Calculated properties

1. substitutional N on an O site near the amorphous Al2O3/amorphous InGaZn4O7 interface, distance from interface 1 into the amorphous InGaZn4O7: 2.2 Å: HSE06 (remark: one site in one model; a metastable level; the glass itself may hold the carrier; includes a wider rearrangement of the stack; this method missed its lab check) transition level above valence band of amorphous InGaZn4O7 (+4/+3) 1.79 eV, transition level above valence band of amorphous InGaZn4O7 (+2/+1) 2.05 eV
2. substitutional N on an O site near the amorphous HfO2/amorphous InGaZn4O7 interface, d = 5.5 Å from interface 2 into a-HfO2, local coordination 4 × Hf: TASK (remark: one site in one model; includes a wider rearrangement of the stack; not converged with the cell's size; the same calculation in HSE06 missed its lab check) transition level above valence band of amorphous InGaZn4O7 (+5/+4) 1.58 eV, transition level above valence band of amorphous InGaZn4O7 (+4/-1) 1.39 eV